Calculated properties

r²SCAN predicts that AuPdSb2 (space group P-3m1) (at 2 gigapascals) has a volume strain εV of -1.858 %.

HSE06 predicts that MgTl2CdF6 (space group P4/mmm) (at 3 GPa) has a volume strain εV of -3.760 %.

r2SCAN+D3(BJ) predicts that Ta2HfS2Se4 (space group P3m1) (at 1 GPa) has a volume strain εV of -2.535 %.

r2SCAN+rVV10 predicts that PbSSeZn (space group R3m) (at 0.5 gigapascals) has a volume strain εV of -1.208 %.

r²SCAN predicts that Ge5NiPt4Ti5 (space group R3m) (at 6 gigapascals) has a volume strain εV of -3.313 %.

r²SCAN predicts that Ba2PbRuS6 (space group P4/mmm) (at 3 gigapascals) has a volume strain εV of -4.458 %.

PBEsol predicts that Pb4CdS2Se3 (space group R3m) (at 8 GPa) has a volume strain εV of -10.04 %.

r2SCAN+D3(BJ) gives C6H4ClNO (space group P21) (at 1.5 gigapascals) a volume strain εV of -12.31 %.

r²SCAN gives PbTe5Zn4 (space group R-3m) (at 3 gigapascals) a volume strain εV of -4.685 %.

r²SCAN gives Sc2In3Ga2N7 (space group I4mm) (at 2 GPa) a volume strain εV of -0.975 %.

r²SCAN gives SnGe5 (space group Cm) (at 2 GPa) (remark: doubtful: the cell may not be fully relaxed) a volume strain εV of -3.080 %.

r²SCAN gives CuGe4Se3Te2 (space group I4mm) (at 1 gigapascals) a volume strain εV of -2.027 %.

r2SCAN+D3(BJ) gives C9H9ClO3 (space group P21) (at 1 GPa) a volume strain εV of -6.794 %.

r²SCAN gives C2N2NbTi3 (space group R-3m) (at 6 gigapascals) a volume strain εV of -1.986 %.

r²SCAN predicts that Nb8Re (space group I4/mmm) (at 12 gigapascals) has a volume strain εV of -5.491 %.

r²SCAN predicts that FeRu2Ti3 (space group P4/mmm) (at 6 gigapascals) has a volume strain εV of -2.547 %.

r²SCAN predicts that As3Pd4Sr2 (space group I-4m2) (at 4 gigapascals) has a volume strain εV of -3.850 %.

HSE06 gives CdH12TeO9 (space group R3) (at 4.5 GPa) a volume strain εV of -11.29 %.

HSE06+D3 gives CO2 (space group R-3c) (at 0.5 GPa) a volume strain εV of -5.688 %.

r2SCAN+D3(BJ) predicts that Se2Zr3 (space group I4/mmm) (at 1.5 gigapascals) has a volume strain εV of -2.270 %.

HSE06 predicts that Al2GeS (space group I-42d) (at 2 gigapascals) has a volume strain εV of -2.707 %.

r²SCAN predicts that BaO6RuTi (space group P-31m) (at 1.5 gigapascals) has a volume strain εV of -2.276 %.

r²SCAN gives CNNbW (space group P3m1) (at 12 gigapascals) a volume strain εV of -3.382 %.

r²SCAN gives calcium iridate (CaIrO3) (space group P6322) (at 4 gigapascals) a volume strain εV of -3.294 %.

r²SCAN gives ScZn3AlO6 (space group R3m) (at 1.5 GPa) a volume strain εV of -0.838 %.

r²SCAN gives CeIrAl4Ga2 (space group P4/mmm) (at 3 GPa) a volume strain εV of -2.639 %.

HSE06+D3 predicts that tetragonal CHN (space group I4mm) (at 1.5 GPa) has a volume strain εV of -14.77 %.

r²SCAN predicts that In3Sc3Se8Sn (space group R-3m) (at 2 gigapascals) has a volume strain εV of -5.354 %.

r2SCAN+rVV10 gives MoReS4 (space group P-6m2) (at 1 gigapascals) a volume strain εV of -2.073 %.

r²SCAN predicts that As2In4NP (space group P3m1) (at 2 gigapascals) has a volume strain εV of -2.697 %.

r²SCAN gives Cd2Se5Sn2Zn (space group R3m) (at 4.5 gigapascals) a volume strain εV of -5.911 %.

PBEsol predicts that Al4Co5Fe (space group P4/mmm) (at 20 gigapascals) has a volume strain εV of -8.174 %.